First-principles data

According to M06-2X, SnSrF₆ (R3̄) has a computed electronic band gap of 11.49 eV.

According to optPBE-vdW, Ga₄SbAs₃ (Cm) has a computed electronic band gap of 0.00 eV. When GaAs0.75Sb0.25 (alloy, F-43m) is measured, the band gap is 1.08 eV (film, 300 K, photoemission).

According to GGA-PBEsol, ScKSTe (R3m) has a computed electronic band gap of 0.58 eV.

At the PBEsol+DMFT level, YCo2P2 (I4/mmm) (-2.4% biaxial strain in the (100) plane, other dimensions held) shows a computed electronic band gap of 0.00 eV.

At the HSE12 level, Ru₃WNbTa (Pm) shows a computed electronic band gap of 0.00 eV.

According to LAK, AgBS2 (I-42d) (-3% biaxial strain in the (001) plane, other dimensions held) has a computed electronic band gap of 2.43 eV.

At the HSE06 hybrid DFT level, weberite strontium pyroantimonate (-2.4% biaxial strain parallel to (001)) shows a computed electronic band gap of 3.57 eV. When unstrained Sr2Sb2O7 (weberite, Imma) is measured, the band gap is 4.0 eV.

At the TASK level, MgCaSeS (Amm2) (-3.6% [010] uniaxial strain, lateral dimensions fixed) shows a computed electronic band gap of 3.92 eV.

At the HSE06 hybrid DFT level, TiSiO₄ (titanium orthosilicate) (I4̄) (ε_biax = +3% in the (001) plane, all other strains zero) shows a computed electronic band gap of 5.47 eV.

According to HSEsol, YAu4Sn (P6/mmm) has a computed electronic band gap of 0.00 eV.

At the revPBE0 level, γ-tellurium dioxide (P2₁2₁2₁) (uniaxial [100] strain of -1.2%) shows a computed electronic band gap of 4.99 eV. Experimentally, unstrained TeO2 (α, P41212) has an optical gap of 3.75 eV.

According to HSE06 hybrid DFT, CuCo₄Zr (F4̄3m) has a computed electronic band gap of 0.00 eV.